Computed values

When TiO2(101) (I41/amd) on a Si(111) substrate, coincidence cell 2 is calculated with r²SCAN+rVV10 with HSE06 band edges, the valence offset (film less substrate) is -2.80 eV and the conduction offset (film less substrate) is -0.321 eV. In the lab, the interface of Si with TiO2 (amorphous) shows a conduction band offset of 0.1 eV (TiO2's edge is the higher, film). In the lab, the interface of Si with TiO2 (anatase) shows a valence band offset of 1 eV (Si's edge is the higher, film, amorphous interfacial layer present, temperature-dependent leakage current). When the Sc2Si2O7(111)–Bi(0001) interface is calculated with r²SCAN+rVV10, the spacing is 2.66 Å. We ran r²SCAN+rVV10 on the AlF3(10-14)/CuInSe2(110) interface and found that its work of separation is 0.577 J/m², its shortest distance across is 2.23 Å and its interface dipole is 1.38 eV. We ran HSE06+SOC on the In0.3125Ga0.6875As/AlAs heterojunction on In0.3125Ga0.6875As(001) and found that its electron barrier from the first layer into the second is 0.510 eV, its hole barrier from the first layer into the second is 0.494 eV, its computed first layer's gap is 0.793 eV and its computed second layer's gap is 1.80 eV. When Pmn21 TaIrTe4(001) on P63cm GdInO3(11-20) is calculated with r²SCAN+rVV10 (remark: this method failed a lab check: work of separation), the work of separation is 0.556 J/m². When Mg5N8Ta3 (space group R-3m, no. 166) is calculated with DFT-r2SCAN, the bulk modulus is 212 GPa. We ran r²SCAN+rVV10 on a Ta2Se contact to ML WSi2N4 and found that its unrelaxed work of separation is 0.347 J/m², its spacing is 3.28 Å, its work function of the contact is 3.82 eV and its change of vacuum level on adding the sheet is -0.0792 eV. We ran DFT-r2SCAN on (Al,B)Ox-inserted amorphous SiO2/HfO2 (inserted cations: 50% Al, 50% B) (remark: a learned potential made the glass) and found that its threshold shift is 0.003 V, its added thickness is 2.06 Å and its energy per cation from its crystalline oxide is 0.246 eV. We ran HSE06+SOC on In0.5Ga0.5As/InAs on In0.5Ga0.5As(001) and found that its electron barrier from the first layer into the second is -0.198 eV, its hole barrier from the first layer into the second is -0.166 eV, its computed first layer's gap is 0.681 eV and its computed second layer's gap is 0.317 eV. We ran DFT-r2SCAN on the InTa/a-Al2O3 interface (remark: a learned potential made the glass; this method failed a lab check: effective work function on HfO₂) and found that its effective work function is 4.17 eV. When CuInS2(110) on a BiOF(001) substrate is calculated with r²SCAN+rVV10 with HSE06 band edges, the valence offset (film less substrate) is 2.67 eV and the conduction offset (film less substrate) is -0.346 eV. When the Mo3Si/BeTe(110) contact is calculated with r²SCAN with HSE06 band edges (remark: this method failed a lab check: a barrier's change between two contacts on one III–V crystal; this method failed a lab check: a barrier's change between two nitrides or other such compounds on Si or Ge), the electron barrier is 1.83 eV and the hole barrier is 0.577 eV.